Calculated properties

MgAg2K3F9 in P4/mmm by r²SCAN -> permittivity at 633 nm (ε1) -1.0, permittivity at 633 nm (ε2) 0.58
Sn4AsSe3 in I4/mmm by r2SCAN+rVV10 -> permittivity at 633 nm (ε1) 10, permittivity at 633 nm (ε2) 43
RhThP in P6_3/mmc by r²SCAN -> permittivity at 633 nm (ε1) 11, permittivity at 633 nm (ε2) 11
Pt8Ca3Sb in R3m by r²SCAN -> permittivity at 633 nm (ε1) -0.26, permittivity at 633 nm (ε2) 21
AuCoSc2 in P4/mmm by r²SCAN -> permittivity at 633 nm (ε1) 1.2, permittivity at 633 nm (ε2) 12
AlCu3Ca2 in P6_3/mmc by r²SCAN -> permittivity at 633 nm (ε1) -10, permittivity at 633 nm (ε2) 17
YCo2SiB in I4mm by r²SCAN -> permittivity at 633 nm (ε1) -0.04, permittivity at 633 nm (ε2) 17
LaYC3 in I213 by r²SCAN -> permittivity at 633 nm (ε1) -6.5, permittivity at 633 nm (ε2) 6.4
SrYRh2 in P4/mmm by r²SCAN -> permittivity at 633 nm (ε1) -3.2, permittivity at 633 nm (ε2) 9.8
NdZn11 in I41/amd by r²SCAN -> permittivity at 633 nm (ε1) 2.8, permittivity at 633 nm (ε2) 46
Zn23Sc6Ge in Fm-3m by r²SCAN -> permittivity at 633 nm (ε1) -4.6, permittivity at 633 nm (ε2) 23
Zn2La3Si2 in C2/m by r²SCAN -> permittivity at 633 nm (ε1) 3.4, permittivity at 633 nm (ε2) 20
YPd4Ga2 in P42/mnm by r²SCAN -> permittivity at 633 nm (ε1) -7.6, permittivity at 633 nm (ε2) 20
IrNi2Ta2 in P4/mbm by r²SCAN -> permittivity at 633 nm (ε1) 13, permittivity at 633 nm (ε2) 19
PtRhCa6 in Amm2 by r2SCAN+rVV10 -> permittivity at 633 nm (ε1) -6.6, permittivity at 633 nm (ε2) 9.8
Au5Pd6Sc in Immm by r²SCAN -> permittivity at 633 nm (ε1) -3.1, permittivity at 633 nm (ε2) 23
Dy5Ge3B in P6_3/mcm by r²SCAN -> permittivity at 633 nm (ε1) 3.6, permittivity at 633 nm (ε2) 15
TlCrBr2F in P4/mmm by r2SCAN+U+rVV10 -> permittivity at 633 nm (ε1) 6.6, permittivity at 633 nm (ε2) 3.1
CaRh3Sn2 in P6mm by r²SCAN -> permittivity at 633 nm (ε1) -9.2, permittivity at 633 nm (ε2) 14
La4Sb3 in I-43d by r2SCAN+rVV10 -> permittivity at 633 nm (ε1) 3.6, permittivity at 633 nm (ε2) 6.7
Zn8Cu4Zr in I4/mmm by r²SCAN -> permittivity at 633 nm (ε1) -10, permittivity at 633 nm (ε2) 15
AlAg2TeSe4 in P1 by r2SCAN+rVV10 -> permittivity at 633 nm (ε1) 11, permittivity at 633 nm (ε2) 5.3
PtIrNiTa in I-4m2 by r²SCAN -> permittivity at 633 nm (ε1) 9.8, permittivity at 633 nm (ε2) 20
Ir3RhZr2Si4 in P-4m2 by r²SCAN -> permittivity at 633 nm (ε1) 5.8, permittivity at 633 nm (ε2) 17